DFT results

formula; symmetry; theory; result
HfCo2In; Immm; LDA; "near-Fermi-level density of states (DOS, window half-width ≈ 0.4 eV) 0.719 states/eV per atom; spin polarisation near the Fermi level 10.06 %; maximum spin magnetic moment on a single atom 0.513 μB"
TaGaB; P21/m; r2SCAN; "near-Fermi-level density of states (DOS, window half-width ≈ 0.4 eV) 0.318 states/eV per atom; Γ-point frequency of the computational cell's topmost phonon branch 867.5 cm-1"
Rh10ScZr; C2/m, No. 12; LDA; near-Fermi-level density of states (DOS, window half-width ≈ 0.4 eV) 1.103 states/eV per atom
MoSe3; P21/c; optB88-vdW; near-Fermi-level density of states (DOS, window half-width ≈ 0.4 eV) 0.443 states/eV per atom